DFT results

gas-phase reaction Al(N(CH3)2)(CH3)2 → AlH(CH3)2 + CH3NCH2 / CCSD(T)//PBE0-D3(BJ) (remark: the same calculation in ωB97M-V missed its lab check) / enthalpy of reaction at 298 K 186.5 kJ mol⁻¹
A-type lanthanum sesquioxide, substitutional Sn impurity at the La site (SnLa) / HSE06 / distance between Sn and its nearest neighbor O in the +1 charge state 2.11 Å / off-center displacement of Sn (charge state +1) 0.24 Å / distance between Sn and its nearest neighbor O in the -1 charge state 2.18 Å / off-center displacement of Sn (charge state -1) 0.15 Å
Cl occupying Al sites at the coincidence-lattice interface of RuAl(110) against Ta-terminated TaN(0001) (WC structure), substitutional solute on the Al sublattice at 3.4 Å from the interfacial plane, 1.51 nm² per solute, 6:10 supercell matching, rotation 24.7°, in-plane strain in TaN of 1.6% and -0.5% / r2SCAN (remark: not checked against measurements; an idealized interface, with no sites tried inside the TaN) / solute segregation energy, referenced to a substitutional site in bulk RuAl (negative values favour segregation) -0.27 eV
amorphous In-Ga-O with In:Ga = 3:1, O atom (bonded to 4 In; 3.21 Å from the defect) at interstitial H (charge +1; as a hydroxyl; nearest metals In at 2.6 Å, In at 2.7 Å, In at 2.8 Å, Ga at 2.9 Å and In at 3.5 Å) / HSE06 on r²SCAN geometries (remark: such values missed their lab check; a learned potential made the glass) / electric quadrupole coupling constant C_Q of the O-17 nucleus -3.24 MHz
the gas-phase reaction SiF3Br → SiF2Br + F / a collision-limit estimate on ωB97M(2)//PBE0-D3(BJ) (remark: not checked against measurements) / upper limit of log10 k∞ (k∞ in s⁻¹) at 200 °C -54.7 / upper limit of log10 k∞ (k∞ in s⁻¹) at 300 °C -42.0 / upper limit of log10 k∞ (k∞ in s⁻¹) at 400 °C -33.1
substitutional N on the O site in amorphous In-Zn-O (In:Zn = 5:1), O site with Zn–O = 2.07 Å and In–O = 2.16, 2.19, 2.33 Å before defect formation / r2SCAN (remark: a learned potential made the glass; not checked against measurements, and a related check on crystals missed; a single hole may be bound too weakly; one site in one model; includes a lasting rearrangement of the glass) / donor ionization energy (+1/0) -0.07 eV / donor level (+1/0) above Ev 1.02 eV
anatase titanium(IV) oxide in No. 141, substitutional Mn impurity at the Ti site (MnTi), minimum-energy configuration at every charge state / HSE06 (remark: the supercell may bias an open shell's anisotropy; not checked against measurements) / lowest eigenvalue of the elastic dipole tensor in charge state 0 (positive for lattice expansion) -5.2 eV / intermediate eigenvalue of the elastic dipole tensor in charge state 0 (positive for lattice expansion) -4.3 eV / highest principal component of the elastic dipole tensor, P_max (charge state 0, positive for expansion of the host) -4.3 eV
amorphous SiO2 with a surface OH concentration of 4.1 × 10¹⁴ cm⁻², etch step (*O)2SiF2 + Cl2(g) → (*O)SiClF2 + *OCl (Cl2 breaking the Si-O back bond; once the site has reacted with 1 HF), Si site with initial bond lengths Si-F 1.57, 1.58 Å and Si-O 1.61, 1.61 Å, breaking the 1.61 Å bond, 1.45 nm² cell / r²SCAN+rVV10 (remark: not checked against measurements; one patch of a glass that a learned potential made; one site of one small amorphous model; the surface is metastable, as it has a lower form) / E_ads of the reactant (negative if bound) -0.36 eV / E_rxn (product minus isolated reactants) 0.95 eV / E(product) − E(separated reactants) at the best site found 0.69 eV